* pyrite-type RuS2 in Pa-3: r2SCAN meta-GGA highest polar longitudinal frequency 405 cm-1
* ZnFeF5·2H2O in Imma: r2SCAN+U net magnetic moment 0.0 μB per atom
* Y3SbO7 in Cmcm, electrons: r2SCAN + spin-orbit coupling Seebeck coefficient at 300 K (doping 1e+18 per cm³) -423 μV/K, Seebeck coefficient at 300 K (doping 1e+19 per cm³) -231 μV/K, Seebeck coefficient at 300 K (doping 1e+20 per cm³) -79 μV/K, Seebeck coefficient at 300 K (doping 1e+21 per cm³) -21 μV/K
* BaEu2PdO5 in P4/mbm, at 300 K: r2SCAN meta-GGA cubic forces at classical thermal displacements percent of harmonic 17, four phonon percent of heat carrying phonons scattering 11, tunnelling percent of conductivity 19